DFT results

Formula; Symmetry; Method; Remark; Energy relative to the R-3c phase [meV/atom]
monoclinic Ag1 Cl3 K1; C2/c; AM05; doubtful: it includes the strain energy of another functional's geometry; 24.42